Simulation summary

According to HSE06 on r2SCAN geometries, an H atom (neighbours Ga at 1.67 Å (which has 3 O), In at 1.93 Å (5 O); nearest O at 2.48 and 2.51 Å; H at 1.89 Å) at an O vacancy holding two H (charge 0; as two H on metals; the missing O was bonded to 1 In and 2 Ga; nearest metals Ga at 1.6 Å, Ga at 2.1 Å, In at 2.4 Å, Ga at 3.2 Å and Ga at 3.6 Å) in a-In-Ga-O (cation ratio In:Ga = 1:5) (remark: such values missed their lab check, which had only other elements; a learned potential made the glass) has a ²H C_Q of 0.052 MHz and a quadrupole asymmetry parameter η of 0.85.